- wurtzite GaN with 4.17% B on the cation sublattice, (0001) film under -2% biaxial strain, one quasirandom Ga46B2N48 supercell, lowest of the unconstrained polarization-reversal paths found, 48 f.u. reversed: PBEsol (remark: not checked against measurements) switching barrier 118.0 meV per formula unit
- NH2/H-terminated AlN(10-10) (one NH2 on each surface Al, one H on each surface N), gain peak (mostly the antisymmetric deformation of CH3 bonded to Si) in the infrared difference spectrum (after less before, reacting groups only, field normal to the surface, 20 cm-1 line width) of the step N-H* + SiMe3(NMe2) → N-SiMe3* + HNMe2, supercell cross-section 0.9 nm²: r2SCAN+rVV10 (remark: not checked against measurements; the product may have lower forms) infrared intensity gained (per cell, as that of one line of the same height) 9.4 km/mol
- the third intermediate in the aqueous cleavage of the Sn-O bond of Sn(CH3)(OH)2-OSn(OH)2CH3 (a cluster model of a tin-oxo resist) by oxalic acid, 3 further explicit waters, etchant at 1 mol/L, a path on which the metal first binds the new group; at this point: with the bond whole and a new group other than water on the metal: ωB97M-V/SMD//B3LYP-D4 Sn-O Wiberg bond order (bond to the leaving group) 0.39, intrinsic atomic orbital charge on the central Sn 1.85 e, intrinsic atomic orbital charge on the leaving O -0.86 e
- hydroxylated wurtzite ZnO(0001) surface with a bridging OH density of 5.6 nm⁻², reaction O-H* + AlCl3 → O-AlCl2* + HCl (first ligand exchange), periodic surface cell, 1.08 nm²: RPBE//r2SCAN+rVV10 (remark: not checked against measurements; a more strongly bound state lies off this path; the polar slab has an unscreened field) adsorption energy before reaction (negative if bound) -2.17 eV
- SnNb3S6 (space group P63/mcm), r2SCAN structure: LAK + Boltzmann transport with a constant mean free path (remark: the same calculation in r2SCAN missed its lab check; so anisotropic that a polycrystal's value can lie far from the mean; numerically unsure, as it hardly conducts in one direction) apparent carrier density from the size of the mean Hall coefficient at 295 K 0.414 ×10²² cm⁻³
- a free-standing (001) film of 6 cation layers cut from monoclinic (P21/c) HfO2, with 2 NH3 taken up on each face per 26 Å² cell: one-shot HSE06 on r2SCAN+rVV10 orbitals and geometries (remark: not checked against measurements; sensitive to the arrangement of H; the k-mesh can miss a band edge) electron affinity (from the bulk band edge, mean of both faces) -0.47 eV
- HCl-covered Si(111):H (one H atop each top-layer Si atom, 2.6 adsorbed HCl per nm²), 1.15 nm^2 surface supercell: HSE06//r2SCAN+rVV10 (remark: a rebuilt layer, which a real surface needn't reach; r2SCAN+rVV10 missed its lab check on level shifts) highest occupied level of the slab (relative to vacuum) -5.62 eV, lowest unoccupied level of the slab (relative to vacuum) -3.77 eV
- near-interfacial V_O in an amorphous La2O3/SiO2 bilayer, both layers amorphous, 6.1 Å into the amorphous La2O3 from interface 1, total charge +1, reaction: H in the O vacancy → the vacancy + H on a nearby anion: HSE06 + transition-state theory with a kT/h prefactor (remark: one path at one site in one model; may include a change elsewhere in the stack; a lower spin state wasn't relaxed; not checked against measurements) log10 of the zero-point-corrected forward rate per second (at 125 °C) -16.2, log10 of the zero-point-corrected forward rate per second (at 400 °C) -4.1, log10 of the zero-point-corrected reverse rate per second (at 125 °C) 6.1, log10 of the zero-point-corrected reverse rate per second (at 400 °C) 9.1
- hexagonal La2O3, interstitial Ar diffusion, path: the lowest for long-range travel within one plane, charge 0: PBEsol (remark: a rival form or path lies close; not checked against measurements) migration volume (positive if pressure raises the barrier) 26.3 Å³, slope of the migration barrier with tensile biaxial strain in the (001) plane 305 meV/%, slope of the migration barrier with tensile strain under uniaxial stress along [100] (minimum over orientations) -4 meV/%, slope of the migration barrier with tensile strain under uniaxial stress along [100] (maximum over orientations) 157 meV/%
- TiSi2 (space group Fddd, orthorhombic), vacancy-assisted Pd migration, Si-site substitutional–vacancy pair, vacancy also on the Si site, a shortest and c longest axis: r2SCAN Bader charge of Pd (in the lowest state) -0.96 e, magnetic moment of Pd (in the lowest state) 0.0 μB, relaxation volume (in the lowest state) 2.9 Å³, shortest Pd-Si distance (in the lowest state) 2.51 Å, shortest Pd-Ti distance (in the lowest state) 2.56 Å
- Nb4N3 (space group I4/mmm, tetragonal), point defect Cu_N, most favorable crystallographically distinct site, rich conditions limited only by the pure elements or spontaneous vacancies, no other intermetallics or compounds included: r2SCAN (remark: not checked against measurements) solution energy (Nb-rich, Cu from bulk Cu) 3.28 eV, solution energy (N-rich, Cu from bulk Cu) 5.45 eV
- SiI3OC(CH3)(CHC(CH3)(O)) adsorbed on Si-terminated MnP-type RhSi(011) (axes b < a < c): optB88-vdW//rev-vdW-DF2 (remark: the same calculation in rev-vdW-DF2 missed its lab check; a lower, chelated state may have been missed) adsorption energy (negative if bound) -2.66 eV, formation energy (against CH4(g), H2O(g), SiH4(g), HI(g) and H2(g)) 0.04 eV
- the aqueous oxidation of the Si-Si bond of SiH(GeH3)2-SiH3 (a cluster model of SiGe) by peracetic acid, 3 further explicit waters, etchant at 1 mol/L, one-step oxidation: r2SCAN-D4/SMD//B3LYP-D4 (remark: this method missed its lab check) Gibbs energy barrier at 25 °C (largest rise from the reactants or any minimum reached first) 74.1 kJ/mol, log10 of the Eyring rate per bond in s⁻¹ (25 °C, 1 mol/L of etchant) -0.2
- gas-phase dissociation Rh(hfac)(C2H4) → Rh(C2H4) + hfac, hfac: hexafluoroacetylacetonato: B2GP-PLYP-D3(BJ)//ωB97X-D3(BJ) (remark: not checked against measurements) bond dissociation energy at 0 K 3.92 eV
- surface reaction SiCl3OCH3_ads → CH3O_ads + SiCl3_ads on NbSi2(10-12), Si termination: r2SCAN+rVV10//rev-vdW-DF2 (remark: not checked against measurements) reaction energy (each species adsorbed separately) -0.80 eV
- a-InGaZnO4 model prepared by cooling at 3 K/ps, In atom (neighbours O at 2.04, 2.16, 2.19, 2.23, 2.24 and 2.63 Å; nearest metal In at 3.22 Å; 2.28 Å from the defect) at interstitial H (charge +1; as a hydroxyl; nearest metals In at 2.3 Å, Zn at 2.4 Å, Zn at 2.4 Å, Ga at 2.7 Å and In at 2.8 Å): HSE06 on r2SCAN geometries (remark: such values missed their lab check, which had only other elements; a learned potential made the glass; includes a lasting rearrangement of the glass) quadrupole coupling C_Q of ¹¹⁵In 267 MHz, field-gradient asymmetry η 0.70
- NiSi2 (space group Fm-3m, cubic), freestanding 1.24-nm-thick (111)-oriented thin film, 12 atomic layers, Si termination top and bottom, bulk-truncated d12(Si–Ni) = 0.78 Å, ordered H adatoms (8 nm⁻²) on the top face only: PBEsol on rescaled r2SCAN geometries (remark: this method missed its lab check on elements' work functions) work function (mean of the top and bottom faces) 4.58 eV
- InGaZnO4 (R3m) with [Ta_In] = 7.7×10²⁰ cm⁻³ (6.25% of all In sites), gallium and zinc occupying different crystal layers, neutral dopant superlattice, r2SCAN cell parameters of the undoped host, SOC excluded: r2SCAN (remark: the same calculation in HSE06 missed its lab check) calculated change in the band gap on doping (between the host-like band edges) -0.030 eV
- gaseous GeH2: PBE0-D3(BJ) Ge-H distance (centre to ligand) 1.589 Å, intrinsic atomic orbital charge on the central Ge 0.20 e, Bader charge on the central Ge 0.81 e
- MgZn7Se8 (space group F-43m, cubic), point defect La_Mg, chemically ordered alloy: r2SCAN with HSE06 band edges (remark: this method missed its lab check) highest stable charge 1 e, lowest stable charge 0.00 e
- polar orthorhombic (Pca21) ZrO2 with Gd on 3.12% of the cation sites and F on 1.56% of the anion sites, stress-free, one quasi-random Zr31GdO63F cell, uniform polarization reversal with oxygen crossing the cation planes, through Pbcm: LDA (remark: not checked against measurements) switching barrier 129.8 meV per formula unit, energy of the reversed state relative to the start, with the dopants left in place -0.1 meV per formula unit, spontaneous polarization (half the charge switched along c) 65.3 μC/cm²
- amorphous In-Zn oxide (In:Zn = 1:3), Zn atom (neighbours O at 1.90, 1.97 and 1.99 Å; H at 1.70 Å; nearest metal Zn at 2.85 Å; 1.7 Å from the defect) at interstitial H (charge 0; as H on metal; nearest metals Zn at 1.6 Å, Zn at 1.7 Å, Zn at 2.8 Å, In at 2.9 Å and Zn at 3.4 Å): r2SCAN (remark: a learned potential made the glass; the structure isn't a minimum in HSE06; this form is never the stable one in HSE06) net s spin on the atom (in its PAW sphere) -0.004 electrons, net p spin on the atom (in its PAW sphere) 0.011 electrons, net d spin on the atom (in its PAW sphere) 0.032 electrons
- alpha-Al2O3, point defect Si_Al, charge 0, spin 1/2, about C3 symmetry, nucleus: O with 4 Al at 1.86 to 1.98 Å, 4.15 Å from the atom with the most spin, mean of 3 alike: HSE06 (remark: this charge is never the stable one) principal ¹⁷O hyperfine value (smallest in size) -6.26 MHz, principal ¹⁷O hyperfine value (middle in size) -6.28 MHz, principal ¹⁷O hyperfine value (largest in size) -7.70 MHz, core-polarization part of the isotropic ¹⁷O hyperfine coupling 0.19 MHz
- the aqueous cleavage of the Si-Si bond of SiH2(OH)-SiF3 (a cluster model of silicon) by HF, 3 further explicit waters, etchant at 1 mol/L, associative path: LC-ωPBE-D3(BJ)/SMD//B3LYP-D4 (remark: this method missed its lab check; the change with temperature is unreliable) log10 of the Eyring rate per bond in s⁻¹ (80 °C, 1 mol/L of etchant) 3.7